Computed values

rev-vdW-DF2 predicts that Pb6SeS2Br6 (C2/m, #12) (remark: doubtful: it relaxed to a cell whose proportions differ from the given one's by over 8%) has a mixing energy relative to Pb2SeBr2 and Pb2SBr2 in the R-3m structure of 1.534 meV per atom.